Calculations on V3Rh3Pt2 (space group Pmmm) with DFT (r2SCAN) (remark: metallic, and in good metals electrons carry most of the heat) yield a B/G of 1.63, a longitudinal speed of sound of 5.62 km s⁻¹, a transverse elastic wave velocity vt of 3.27 km s⁻¹, an average sound velocity of 3.62 km s⁻¹, a θ_Debye of 449 K and a κph,min of 1.2 W/m-K.
Calculations on YThPd6 (space group P4/mmm) with DFT (r2SCAN) yield an Y 4d PDOS per atom integrated over occupied states of 2.0, an occupied Y 4d band center relative to the Fermi level of -2.98 eV, a Th 6d PDOS per atom integrated over occupied states of 2.7, an occupied Th 6d band center relative to the Fermi level of -3.47 eV, a Th 5f PDOS per atom integrated over occupied states of 0.7 and an occupied Th 5f band center relative to the Fermi level of -2.93 eV.
Calculations on YV2Ge2 (space group I4/mmm) with DFT (r2SCAN) yield an Y 4d contribution to N(EF) in states per eV per Y atom of 0.54, a V 3d contribution to N(EF) in states per eV per V atom of 0.65, a Ge 4s contribution to N(EF) in states per eV per Ge atom of 0.003 and a Ge 4p contribution to N(EF) in states per eV per Ge atom of 0.065.
Calculations on MgSeO3 (magnesium selenite) (space group Pnma) with DFT (r2SCAN) yield an electron effective mass me* along the c direction of 0.98 m0, an electron effective mass along [100] of 1.1 m0 and a conduction-band effective mass along b of 2.7 m0.
Calculations on TiPdAuIn (space group F-43m) with DFT (r2SCAN) yield a V/N of 17.2 Å³/atom.
With r2SCAN+rVV10, we obtain for C18H26N2O20Yb2 (space group P-1) an elastic modulus c44 of 7.3 GPa, an elastic modulus c55 of 17.7 GPa, an elastic modulus c66 of 10.1 GPa, an elastic modulus c14 of -4.4 GPa, an elastic modulus c15 of 12.7 GPa and an elastic modulus c16 of 3.5 GPa.
Calculations on orthorhombic chromium(II) iodide with r2SCAN+U+rVV10 yield an elastic modulus c44 of 6.3 GPa, an elastic modulus c55 of 6.3 GPa and an elastic modulus c66 of 11.2 GPa.
Calculations on Ti4Ge2CO (space group P-3m1) with DFT (r2SCAN) yield a C 2p PDOS per atom integrated over occupied states of 3.3, an occupied C 2p band center relative to the Fermi level of -3.75 eV, an O 2p PDOS per atom integrated over occupied states of 5.0 and an occupied O 2p band center relative to the Fermi level of -7.56 eV.